First-principles data

| Compound | Space group | Case | Method | Remark | Result |
|---|---|---|---|---|---|
| the reaction MoOF4* → MoF4* + O* on Mo(110) precovered with 8.0 O per nm² | - | 1.12 nm² cell | RPBE//rev-vdW-DF2 | the layer rearranges into a higher form than its reference, and a lower one may exist | forward activation barrier from the adsorbed reactant 0.01 eV; reverse reaction barrier with respect to separately adsorbed products 0.67 eV; E_a,app (from the gas-phase reactant) -0.44 eV; E_TS(covered) − E_TS(clean), both relative to the gas phase 1.47 eV |
| Cr3Si-type Mo3Al | - | - | rev-vdW-DF2 | - | E_f -0.23 eV/atom |
| gas-phase dissociation B(OEt)3 → B(OEt)2 + OEt | - | - | PBE0-D3(BJ)//ωB97X-D3(BJ) | not checked against measurements; a structure keeps a stray imaginary mode | BDE(0 K) 5.49 eV |
| CO2 on hydroxylated wz-ZnO(10-10) (3.0 terminal OH, 3.0 bridging OH, 3.0 H2O per nm²) | - | molecular adsorption, coverage 0.75 nm⁻² | HSE06-D3//r2SCAN+rVV10 | not checked against measurements; at best metastable, as a reacted form is lower in r2SCAN+rVV10 | E_ads (negative for stable adsorption) -0.31 eV |
| OH⁻ attack on a Hf(OH)3-OHf(OH)3 cluster representing HfO2 with Hf–O bond rupture in aqueous medium | - | with 4 extra water molecules treated explicitly, 1 mol L⁻¹ etchant, via hydrolysis | PBE0-D3(BJ)/SMD//B3LYP-D4 | this method missed its lab check; the metal has fewer neighbors than in many solids, so may react far more easily than its film; the metal may hold too few waters; ωB97M-V's barriers on metals are below measured ones; forms with a further bridge, which can be much lower, were left out | maximum Gibbs energy rise from the reactants or any minimum to a later transition state at 25 °C 44.9 kJ mol⁻¹; log10 of the reaction rate per bond in 1/s from the Eyring equation at 25 °C with 1 M etchant 4.9 |
| reaction AlCpI* → AlI* + (Cp)* on Al-terminated θ-CuAl2(001) | - | - | optB88-vdW//rev-vdW-DF2 | the same calculation in rev-vdW-DF2 missed its lab check | forward activation barrier from the adsorbed reactant 0.15 eV |
| β-Si3N4(0001) (6.0 NH2/nm², 6.0 NH/nm²) | - | adsorbed product of the step N-H* + W(NtBu)2(NMe2)2 → N-W(NtBu)2(NMe2)* + HNMe2, adsorption density 0.67 nm⁻² | r2SCAN on r2SCAN+rVV10 geometries | the product may have lower forms | ΔE_vac relative to the adsorbate-free surface 0.08 eV |
| hydroxylated α-quartz SiO2(0001) (9.7 geminal silanols/nm²) | - | etch step (*O)SiF3 + HCl(g) + H2O(g) → *OH + H2O(g) + SiClF3(g) (HCl breaking the last Si-O back bond, with H2O as the proton's relay; once the site has reacted with 1 HF), 1.44 nm² slab model | transition-state theory on HSE06-D3(BJ)//r2SCAN+rVV10 with a CCSD(T) cluster correction | r2SCAN+rVV10 missed its lab check on barriers; a proton is already shared or passed in the adsorbed state; the products lie above the transition state | decadic logarithm of the barrier-crossing rate constant in s⁻¹ from the adsorbed state at 25 °C -12.4; decadic logarithm of the barrier-crossing rate constant in s⁻¹ from the adsorbed state at 250 °C -2.2; decadic logarithm of the barrier-crossing rate constant in s⁻¹ from the adsorbed state at 600 °C 3.1 |
| gaseous diisopropyltellurium (Te(iPr)2) | - | C atom (bonded to H, 2 C and Te; one of 2 alike), single molecule in vacuum | r2SCAN ΔSCF on r2SCAN+rVV10 geometries | its lab check passed, but lacked some of these elements | C 1s binding energy (referenced to the vacuum level, calibrated to one measured line) 290.48 eV; E_B(C 1s) − E_B(C 1s of C bonded to 4 H in gas-phase CH4) -0.36 eV; initial-state contribution to the C 1s core-level shift relative to C bonded to 4 H in gas-phase CH4 1.38 eV; final-state relaxation contribution to the C 1s chemical shift from carbon bonded to 4 hydrogen atoms in the free CH4 molecule -1.74 eV |
| titanium trialuminide | I4/mmm | migration of the C interstitial, highest-D direction, near-isotropic, exposed to CH4 and H2 each at 1 bar, Henrian behavior and no compound precipitation assumed | RPBE + harmonic transition-state theory on rescaled r2SCAN geometries and vibrations | not checked against measurements | log10 permeability in atoms/(m·s) at 100 °C -19.1; log10 permeability in atoms/(m·s) at 400 °C 2.1 |
| layered hexagonal AlN doped with 16.7 cat% Gd, held flat | - | zero pressure, one Al40Gd8N48 SQS | r2SCAN+rVV10 | not checked against measurements | a lattice parameter 3.417 Å; lattice constant c 4.387 Å |
| HNMe2 adsorbed on bare rutile TiO2(110) | - | molecular adsorption, coverage 0.87 nm⁻² | r2SCAN+rVV10 | - | length of the shortest adsorbate-to-surface N-Ti bond 2.25 Å; shortest donor-H-to-acceptor distance in N-H···O hydrogen bonds from the adsorbate 2.08 Å; maximum change in C–N bond length upon adsorption 0.022 Å; maximum change in N–H bond length upon adsorption 0.013 Å |
| indium monoarsenide | - | Si_i | r2SCAN+rVV10 with HSE06 band edges | a lower state may be missing; this method missed its lab check | most positive stable charge 2 e; minimum stable charge state 0.00 e |
| aqueous reaction of H2SO4 with Si(OH)3–NH2 (a molecular model of silicon nitride) to cleave the Si–N linkage | - | with 3 extra water molecules treated explicitly, 1 mol L⁻¹ preassembled etchant, via an associative pathway | PBE0-D3(BJ)/SMD//B3LYP-D4 | this method missed its lab check; in ωB97M-V/SMD it lies below a neighboring minimum, so is no barrier from that side | first transition-state free energy with respect to infinitely separated reactants (silicon–oxygen bond formation and hydrogen transfer, 25 °C) -19.3 kJ mol⁻¹ |
| gas-phase dissociation BH(OEt)⁻ → B(OEt)⁻ (as loosely held pieces) + H | - | - | ωB97M-V//ωB97X-D3(BJ) | not checked against measurements | energy change on dissociation at 0 K 1.60 eV |
| net ALD reaction TiI4(g) + 4/3 SiH3N(CH3)2(g) → TiSi(s) + 8/3 HI(g) + 4/3 HN(CH3)2(g) + 1/3 SiI4(g) | - | - | optB88-vdW//rev-vdW-DF2 | this method missed its lab check, putting depositions too far uphill | reaction energy (electronic) 2.65 eV; reaction free energy ΔG(T = 200 °C, p_i = 1 bar for each gas) 1.51 eV; reaction free energy ΔG(T = 300 °C, p_i = 1 bar for each gas) 1.28 eV; reaction free energy ΔG(T = 400 °C, p_i = 1 bar for each gas) 1.06 eV |
| dissociation of OsOF3 into OsF3 and O in the gas phase | - | - | B2GP-PLYP-D3(BJ)//ωB97X-D3(BJ) | not checked against measurements | BDE(0 K) 5.59 eV |
| the gas-phase ion-pair formation e⁻ + VCl3(NMe2) → VCl2(NMe2)⁺ + Cl⁻ + e⁻ | - | - | r2SCAN-D4//ωB97X-D3(BJ) | not checked against measurements | thermodynamic threshold energy at 0 K 7.79 eV |
| delta-Pd2Al3 | - | - | RPBE//rev-vdW-DF2 | not checked against measurements; counts from a falsely ferromagnetic state of an element | temperature-dependent free energy of formation evaluated at 200 °C in the harmonic approximation -0.738 eV/atom; temperature-dependent free energy of formation evaluated at 300 °C in the harmonic approximation -0.735 eV/atom; temperature-dependent free energy of formation evaluated at 400 °C in the harmonic approximation -0.732 eV/atom |
| Mo(NH3)Cl2/β-Mo2N(001) (mixed Mo/N termination) | - | - | rev-vdW-DF2 | this method missed its lab check | energy of formation from Mo(s), HCl(g), NH3(g) and H2(g) -3.90 eV |
| wz-CoO(0001) with 5.7 bridging OH nm⁻², as a model of the native oxide on cobalt | - | reaction MoCl5 → MoCl4* + Cl* at a full inhibitor layer of acetic acid (bound by AcOH + OH* → C2H3O2* + H2O; 5.7 per nm²), less one molecule per cell,, slab cell with a surface area of 1.40 nm² | r2SCAN+rVV10 | not checked against measurements; in the adsorbed product the ligand only bridges to the surface; other bonds change too | energy of the adsorbed products relative to the separated reactants -3.15 eV |
| amorphous In-Ga-Zn oxide (In:Ga:Zn = 4:1:1) | - | O atom (neighbours Zn at 1.99 Å (which has 3 O), In at 2.15 Å (6 O), In at 2.17 Å (6 O); 2.88 Å from the defect) at interstitial H (charge -1; as H on metal; nearest metals Zn at 1.6 Å, In at 1.8 Å, In at 3.0 Å, Ga at 3.2 Å and In at 3.2 Å) | HSE06 on r2SCAN geometries | such values missed their lab check; a learned potential made the glass; usually not the lowest form at this charge | C_Q (e²qQ/h) of ¹⁷O 2.78 MHz; η_Q 0.68 |
| PH2 + F⁺ + 2e⁻ channel in the electron ionization of gas-phase PH2F | - | - | B2GP-PLYP-D3(BJ)//ωB97X-D3(BJ) | not checked against measurements | thermodynamic threshold energy at 0 K 22.03 eV |
| ligand-exchange pathway from Ga(C2H5)3 + Si2H6 to GaH(C2H5)2 + CH3CH2SiH2SiH3 in the gas phase | - | - | ωB97X-D3(BJ) | - | molar activation entropy from infinitely separated reactants along the singlet reaction path at 1 bar and 298 K -191.4 J/(mol K); zero-point energy correction to the activation enthalpy from separated reactants (singlet pathway) 12.0 kJ mol⁻¹ |
| the gas-phase dissociative ionization e⁻ + HfCpMe3 → HfMe3⁺ + Cp + 2 e⁻ | - | - | B2GP-PLYP-D3(BJ)//ωB97X-D3(BJ) | not checked against measurements | thermodynamic threshold energy at 0 K 11.07 eV |
| a-InGaZnO (In:Ga:Zn = 4:2:3) | - | Ga atom (bonded to 5 O at 1.86 to 2.07 Å), sample 2, generated by quenching, no defect introduced | r²SCAN | such values missed their lab check; a learned potential made the glass | ⁷¹Ga NMR quadrupolar coupling parameter C_Q -10.7 MHz; η_Q 0.80 |
| the reaction cyclo[CCCH2CHCHCHCH2CH]* + O* → cyclo[CCCH2CHCHCCH2CH]* + OH* on Rh(211) | - | - | harmonic transition-state theory on rev-vdW-DF2 | this method missed its lab check on barriers | log10 of the forward rate constant in site⁻¹ s⁻¹ at 200 °C and unit coverages -7.0; log10 of the forward rate constant in site⁻¹ s⁻¹ at 300 °C and unit coverages -3.5; log10 of the forward rate constant in site⁻¹ s⁻¹ at 400 °C and unit coverages -1.0; log10 of the reverse reaction rate per site in s⁻¹ at unit coverages and 300 °C -2.3 |
| amorphous In-Ga-Zn oxide (In:Ga:Zn = 2:1:2) | - | In atom (neighbours O at 2.08, 2.13, 2.25 and 2.35 Å; nearest metal Zn at 3.19 Å; 2.1 Å from the defect) with the most spin in its sphere at an O vacancy (charge +1; the missing O was bonded to 3 In; nearest metals In at 2.1 Å, In at 2.2 Å, In at 2.6 Å, In at 3.3 Å and Zn at 3.5 Å) | LAK on r2SCAN geometries | not checked against measurements; a learned potential made the glass; the isotropic part lacks core polarization; this form is never the stable one in HSE06 | isotropic ¹¹⁵In HFCC 3097 MHz; ¹¹⁵In A-tensor principal value (smallest by absolute value) 3007 MHz; middle eigenvalue of the In-115 hyperfine matrix (ordered by magnitude) 3008 MHz; largest-magnitude eigenvalue of the In-115 hyperfine matrix 3276 MHz |
| amorphous InGaZnO4 | - | In atom (bonded to 5 O; 2.94 Å from the defect) at an O vacancy (charge 0; the missing O was bonded to 2 Ga and 1 Zn; nearest metals Ga at 1.4 Å, Ga at 1.5 Å, Zn at 2.8 Å, In at 2.9 Å and In at 3.4 Å) | r²SCAN | not checked against measurements; a learned potential made the glass; includes a lasting rearrangement of the glass; with the core hole its sign may differ | initial-state indium 1s core-electron binding energy minus its mean value in the film without defects -0.02 eV; initial-state In 1s core-level shift (CLS) from the same atom's binding energy in the pristine structure -0.04 eV |
| reaction Ru(tmm)(CO)* → Ru(CO)* + tmm* on Ru/Si-terminated CsCl-type RuSi(110) | - | tmm: trimethylenemethane | rev-vdW-DF2 | this method puts whole depositions too far uphill | ΔE_r (each adsorbed species calculated separately) 0.93 eV |
| a-InGaZnO (In:Ga:Zn = 1:3:2) | - | O atom (bonded to 2 Ga and 1 Zn; 3.35 Å from the defect) at interstitial H (charge -1; as a hydroxyl; nearest metals Ga at 2.4 Å, Zn at 2.5 Å, Zn at 2.5 Å, Zn at 2.7 Å and Ga at 2.7 Å) | r²SCAN | not checked against measurements; a learned potential made the glass; metals trap two of the electrons, and in HSE06 such forms are almost never as stable as charge +1; includes a lasting rearrangement of the glass; without the cell's charged background, about 0.2 eV higher per unit of positive charge; with the core hole its sign may differ | initial-state oxygen 1s core-electron binding energy minus its mean value in the film without defects -0.16 eV; initial-state O 1s core-level shift (CLS) from the same atom's binding energy in the pristine structure -0.26 eV |
| SiO2 on Si(001) | - | Si dangling bond (backed by three Si, a model of the Pb1 centre) near the interface, 0.6 Å into the Si from interface 2, total charge 0, reaction: Si-H → bare Si + H in a nearby bond | r²SCAN | one path at one site in one model; the same calculation in HSE06 missed its lab check | forward barrier height 2.53 eV; reverse activation energy 0.65 eV; energy change of the reaction (products minus reactants) 1.88 eV |